Computed values

* thermal (plasma-free) ALD of Mo on Mo(110), MoF₅ + N₂H₄ chemistry, doses: 10 Pa for 2 s then 100 Pa for 10 s, with 5 s purges: a mean-field microkinetic model on RPBE//rev-vdW-DF2 (worse than guessing on published processes) (remark: this model missed its lab check; saturation is unsure, as dense layers rebuild the surface; no growth of Mo, with solid MoN favoured; that may be false, as this functional puts deposition too far uphill) net growth per cycle (GPC) of Mo at 100 °C 0.00 atoms/nm²